## [TeO3]2− in water, trigonal-pyramidal geometry, singlet state
ωB97M-V/SMD//B3LYP-D4 with no outer waters results
Wiberg bond index (WBI) of the Te–oxo bond: 0.91